First-principles data

Compound	Symmetry	Case	Method	Remark	Bader charge on K for defect charge state q = 0 [e]
Al4Sb3As	P-43m, cubic	K_Al, alloy with ordered site occupancies	r2SCAN+rVV10	this charge state isn't settled	0.73